Calculated properties

Compound & Space group & System & Method & Remark & Principal value of A(⁵⁷Fe) closest to zero [MHz] & Principal value of A(⁵⁷Fe) with the middle absolute value [MHz] & Principal ⁵⁷Fe hyperfine coupling constant of largest magnitude [MHz] & ⁵⁷Fe Fermi contact hyperfine term due to core spin polarization [MHz] \\
\hline
beta-Ga2O3 & C2/m & Al on Ga's site next to Fe on Ga's site, charge +1, spin 2, on the Ga site with 6 O at a mean 2.00 Å and the Ga site with 6 O at a mean 2.00 Å, about C1 symmetry, nucleus: Fe with 6 O at 1.86 to 2.18 Å, part of the defect and with the most spin & hybrid DFT (HSE06) & transition-metal guests' couplings missed their lab check; the ground state is unsure; the orbital term is left out, and may be large & -9.69 & -18.8 & -21.1 & -31.5 \\
zinc-blende InP & F-43m & Fe on In's site, charge -1, spin 2, about D2d symmetry, nucleus: Fe with 4 P at 2.43 Å, part of the defect and with the most spin & hybrid DFT (HSE06) & transition-metal guests' couplings missed their lab check; the orbital term is left out, and may be large & 0.48 & -15.8 & -15.8 & -29.4 \\